Simulation summary

Formula; Space group; Method; Remark; Result
CuAg₂AsS₄; I4̄2m; MACE-MPA-0 (machine-learned potential); without LO-TO splitting; highest zone-center phonon 310 cm⁻¹
TiZr₂Sb; P4/mmm; HSE12s; -; calculated band gap 0.00 eV